We ran r2SCAN+rVV10 on the reaction Al* + F* + iPrOH(g) → Al(OiPr)* + HF(g) at a top Al atom (originally bonded to 5 F) on surface site with coordination number 5 on α-AlF3(01-12) (1.92 nm² cell) (remark: not checked against measurements) and found that its reaction energy for uptake of the ligand is -0.09 eV.

When the reaction Hf(OH)3* + F* + H2O(g) → Hf(OH)4* + HF(g) at a top Hf atom (originally bonded to 6 F) on (100) HfF4 (1.52 nm² cell) is calculated with HSE06-D3(BJ)//r2SCAN+rVV10 (remark: not checked against measurements), the reaction energy for uptake of the ligand is 0.38 eV.

When the reaction Ga(PMe3)* + PMe3(g) → Ga(PMe3)2* at the added Ga atom (originally bonded to 6 F) on GaF3(01-12) slab with one more GaF3 unit (2.01 nm² cell) is calculated with ωB97M-V//r2SCAN+rVV10 (remark: not checked against measurements; a state may be metastable), the reaction energy for uptake of the ligand is -1.47 eV.

We ran rev-vdW-DF2//r2SCAN+rVV10 on the reaction Zr(NMe2)* + F* + Ga(NMe2)3(g) → Zr(NMe2)2* + GaF(NMe2)2(g) at a top Zr atom (originally bonded to 6 F; already out on the surface, 6.4 Å from its lattice site) on fluorinated m-ZrO2(-111) with 18.0 F/nm² (in a rebuilt form of the surface, 1.33 nm² cell) (remark: not checked against measurements; includes a rearrangement of the surface; the surface has many rebuilt forms, and lower ones may exist; the surface is metastable, as it has a lower form) and found that its reaction energy for uptake of the ligand is 0.22 eV.